amorphous In-Ga-Zn-O (In:Ga:Zn = 3:2:1), O atom (bonded to 2 In, 1 Ga and 1 Zn; 3.71 Å from the defect) at interstitial H (charge -1; as a hydroxyl; nearest metals Zn at 2.5 Å, Ga at 2.5 Å, In at 2.7 Å, In at 2.8 Å and Ga at 3.0 Å) by r2SCAN (remark: such values missed their lab check; a learned potential made the glass; metals trap two of the electrons, and in HSE06 such forms are almost never as stable as charge +1) -> quadrupole coupling C_Q of ¹⁷O -2.72 MHz, field-gradient asymmetry η 0.47
V_O + S near the interface of a-HfO2 on a-In2O3, depth in a-HfO2 = 1.0 Å, relative to interface 1 by HSE06 (remark: one site in one model) -> net spin moment (charge state 0) 0.00 μB, length of the S atom's shortest bond, to In (charge state 0) 2.389 Å, intrinsic atomic orbital (IAO) charge of the S atom (charge state 0) -0.46 e
interstitial oxygen in amorphous indium gallium zinc oxide (In:Ga:Zn = 1:4:1), at a site where it rests at charge 0 as a peroxide ion, with O bonded to Ga at 1.92 Å, Ga at 1.95 Å, and O bonded to Zn at 2.07 Å, In at 2.25 Å, Fermi level at the conduction band minimum, against ½O2 by DD-PBE0 (remark: a learned potential made the glass; not checked against measurements, and a related check on crystals missed; one site in one model) -> formation energy (charge 0) 0.63 eV, formation energy (charge -2) -3.07 eV
AlH2(CH3)(ads) → AlH(CH3)(ads) + H(ads) on IrAl(110) with mixed Al/Ir termination by harmonic transition-state theory on r2SCAN+rVV10//rev-vdW-DF2 (remark: the same calculation in rev-vdW-DF2 missed its lab check on barriers; a bond is so stretched that an adsorbate may be little more than its pieces) -> log10 of the forward rate constant in s⁻¹ (200 °C) 12.2, log10 of the forward rate constant in s⁻¹ (300 °C) 12.4, log10 of the forward rate constant in s⁻¹ (400 °C) 12.6, log10 of the backward rate constant in s⁻¹ (300 °C, per site at unit coverages) 10.1